| crystal | symmetry | case | method | remark | shortest V–B separation, defect charge +1 [Å] | V dopant offset from the lattice site at q = +1 [Å] |
|---|---|---|---|---|---|---|
| cubic BAs | F-43m | vanadium (V, which isn't a vacancy) on B's site | DFT-r2SCAN | this charge state isn't settled | 2.13 | 1.98 |